First-principles data

* lanthanum-doped ZrO2 in the polar Pca2_1 phase, La on 12.5% of cation sites with compensating V_O on 3.12% of O sites, fully relaxed (zero stress), one Zr28La4O62 SQS realization, single ferroelectric domain, Voigt axes 1 ∥ long lattice vector and 3 ∥ P counted from fluorite: HSE06 (remark: not checked against measurements; the polar phase is strongly distorted; functionals disagree widely) d33 -0.5 pm/V, effective d33,f of a film clamped by its substrate, along c -1.41 pm/V
* Sc-substituted wurtzite AlN (33.3% cation-site substitution), σ = 0, monodomain, single SQS configuration, Al32Sc16N48: r2SCAN d33 20.5 pm/V, d31 -7.4 pm/V, d15 -2.2 pm/V, effective d33,f of a film clamped by its substrate, along c 11.32 pm/V
* polar orthorhombic (Pca21) Hf0.5Zr0.5O2 with Se on 3.12% of the anion sites, fully relaxed (zero stress), one Hf16Zr16O62Se2 SQS realization, single ferroelectric domain, Voigt axes 1 ∥ long lattice vector and 3 ∥ P counted from fluorite: LDA (remark: not checked against measurements) d33 -4.4 pm/V, d31 1.8 pm/V, d32 -5.2 pm/V, d15 -2.2 pm/V, d24 10.1 pm/V, effective d33,f of a film clamped by its substrate, along c -5.71 pm/V
* In-substituted wurtzite AlN (16.7% cation-site substitution), σ = 0, monodomain, single SQS configuration, Al40In8N48: PBEsol (remark: the same calculation in r2SCAN+rVV10 missed its lab check) d33 5.7 pm/V, d31 -2.6 pm/V, d15 -3.9 pm/V, effective d33,f of a film clamped by its substrate, along c 4.14 pm/V
* Dy-substituted wurtzite GaN (16.7% cation-site substitution), σ = 0, monodomain, single SQS configuration, Ga40Dy8N48: PBEsol (remark: the same calculation in r2SCAN+rVV10 missed its lab check) d33 7.3 pm/V, d31 -3.3 pm/V, d15 -4.4 pm/V, effective d33,f of a film clamped by its substrate, along c 4.61 pm/V
* Li-B co-doped wurtzite ZnO with 25% Li and 25% B on the cation sites, σ = 0, monodomain, single SQS configuration, Zn24Li12B12O48: HSE06 (remark: the same calculation in r2SCAN+rVV10 missed its lab check) d33 10.1 pm/V, d31 -4.9 pm/V, d15 -6.7 pm/V, effective d33,f of a film clamped by its substrate, along c 5.46 pm/V
* wurtzite Al0.83Sc0.17N with Y on 4.17% of the cation sites, stress-free, one quasi-random Al38Sc8Y2N48 cell, single domain: PBEsol (remark: the same calculation in r2SCAN+rVV10 missed its lab check) d33 13.6 pm/V, d31 -5.3 pm/V, d15 -3.5 pm/V, effective d33,f of a film clamped by its substrate, along c 8.29 pm/V
* polar orthorhombic (Pca21) HfO2 with N on 6.25% of the anion sites and compensating vacancies on 3.12% of the O sites, stress-free, Hf32O58N4 cell, single domain, axis 1 the long one and 3 along the polarization as counted from fluorite: r²SCAN+rVV10 (remark: not checked against measurements) d33 -0.2 pm/V, d31 0.0 pm/V, d32 -2.1 pm/V, d15 -0.7 pm/V, d24 11.6 pm/V, effective d33,f of a film clamped by its substrate, along c -0.87 pm/V